{"compound": "orthorhombic Hf6Fe5Ni", "space_group": "Immm, No. 71", "method": "mBEEF", "density of electronic states g(E) within roughly 0.4 eV on either side of the Fermi level [states/eV per atom]": 0.551}
{"compound": "monoclinic RuCoNi6Si8", "space_group": "Pm, No. 6", "system": "Al at the Si position (site 7 of 8), 1 in 16", "method": "HSE12s", "density of electronic states g(E) within roughly 0.4 eV on either side of the Fermi level [states/eV per atom]": 0.163}
{"compound": "tetragonal TiSiSb", "space_group": "P4/nmm, No. 129", "system": "(100) face, 9.0 Å film", "method": "r2SCAN meta-GGA", "surface formation energy [J m⁻²]": 1.5}
{"compound": "Ni2PtF8", "system": "thin film exposing the (001) face, about 8 Å thick (on the ordered crystal's own axes), with Cl for the outermost F", "method": "HSE06 hybrid DFT", "E_vac − E_CBM [eV]": 5.1}
{"compound": "tetragonal TiTa2NbC4", "space_group": "P4/mmm, No. 123", "system": "neutral Nb antisite on the Ta site, 32-atom cell, from the pure elements", "method": "rMS-RPBEl", "remark": "doubtful: it includes the strain energy of another functional's geometry", "E_f [eV]": 0.1}
{"compound": "monoclinic SrCa3S2Cl4", "space_group": "Pm, No. 6", "method": "r2SCAN+D3(BJ)", "effective mass of electrons [mₑ]": 0.76}
{"compound": "BaCa3Pd", "system": "thin film exposing the (10-10) face, about 14 Å thick (on the ordered crystal's own axes), with Sr for the outermost Ba", "method": "HSE06 hybrid DFT", "density of electronic states g(E) within roughly 0.2 eV on either side of the Fermi level [states/eV per atom]": 0.632}
{"compound": "monoclinic ZrSn2SSe5", "space_group": "Cm, No. 8", "system": "neutral Sn-site vacancy (next to 6 Se), 27-atom cell", "method": "rVV10", "remark": "doubtful: the cell, or its vacuum, may be too small for this result", "density of electronic states g(E) within roughly 0.4 eV on either side of the Fermi level [states/eV per atom]": 0.312}
{"compound": "Ba2CaSnSe4", "space_group": "P2/m", "system": "Ag substituting for Sn, 1 in 4", "method": "r2SCAN+D3(BJ)", "remark": "doubtful", "net magnetic moment of the simulation cell (spin only) [μB]": 0.998}
{"compound": "Heusler FeCo2Ga", "system": "(110) face, 6.0 Å film", "method": "PBEsol+DMFT", "maximum dynamically screened moment of a d shell in the paramagnetic state [μB]": 2.598, "maximum short-time (τ = 0) d-shell moment [μB]": 2.797}
{"compound": "tetragonal Ba2CuWO6", "space_group": "I4/mmm, No. 139", "system": "neutral O-site vacancy (6-fold site), 30-atom cell", "method": "HISS", "calculated energy gap between occupied and unoccupied states [eV]": 0.000, "net magnetic moment of the simulation cell (spin only) [μB]": 1, "maximum site-projected spin moment [μB]": 0.386}
{"compound": "CsPbCl2Br", "space_group": "P4/mbm", "method": "SCAN+rVV10", "effective mass of electrons [mₑ]": 0.25}
{"compound": "trigonal Hf6CN", "space_group": "P312, No. 149", "method": "DFT (PBEsol)", "atomic volume [Å3/atom]": 17}
{"compound": "MgBeHg8S4Se6", "space_group": "C2", "method": "r2SCAN meta-GGA", "enthalpy of mixing ΔH_mix from the Imm2 end members MgHg4S2Se3 and BeHg4S2Se3 [meV/atom]": -8.583}
{"compound": "LaZnGa3", "space_group": "I4mm", "system": "Ge substituting for Ga (5-fold site), 1 in 15", "method": "r2SCAN+SOC", "substitution energy E_sub [eV]": 0.4}
{"compound": "tetragonal InN", "space_group": "I4/mmm, No. 139", "system": "neutral In-site vacancy, under -2.4% of biaxial strain in the (001) plane, 32-atom cell", "method": "DFT (PBEsol)", "mean outward displacement of first-shell atoms from the defect site [Å]": 0.144, "maximum host-atom displacement [Å]": 0.185}
{"compound": "orthorhombic BaAsF", "space_group": "Cmcm, No. 63", "system": "(001) face, 6.5 Å film", "method": "DFT (PBEsol)", "remark": "doubtful", "density of electronic states g(E) within roughly 0.2 eV on either side of the Fermi level [states/eV per atom]": 0.664}
{"compound": "tetragonal YZr2Pd9", "space_group": "P4/mmm, No. 123", "method": "optB88-vdW", "density of electronic states g(E) within roughly 0.4 eV on either side of the Fermi level [states/eV per atom]": 0.143}
{"compound": "orthorhombic Fe5Pt4Ni7", "space_group": "Pmmm, No. 47", "system": "Zn at the Ni position (site 1 of 5), 14.3% Zn", "method": "PBEsol+DMFT", "maximum dynamically screened moment of a d shell in the paramagnetic state [μB]": 2.641, "maximum short-time (τ = 0) d-shell moment [μB]": 2.832}
{"compound": "hexagonal IrPd5", "space_group": "P-6m2, No. 187", "system": "(11-20) face, 5.5 Å film", "method": "DFT (PBEsol)", "surface formation energy [J m⁻²]": 2.1}
{"compound": "cubic W", "space_group": "Im-3m, No. 229", "system": "Y on a lattice site, 1 in 32", "method": "HSE06 hybrid DFT", "substitution energy E_sub [eV]": 2.5}
{"compound": "monoclinic ScZr2Au6", "space_group": "C2/m, No. 12", "system": "(100) face, 6.5 Å film", "method": "MACE-MPA-0 (machine-learned potential)", "surface formation energy [J m⁻²]": 1.6}
{"compound": "rhombohedral Ti2NbMoC4", "space_group": "R-3m, No. 166", "system": "(11-20) face, 6.1 Å film", "method": "DFT (PBEsol)", "vacuum work function [eV]": 4.0}
{"compound": "Cd4HgO5", "space_group": "I4/m", "system": "(001) surface, 7.1 Å film", "method": "SevenNet-0 (machine-learned potential)", "surface formation energy [J m⁻²]": 0.5}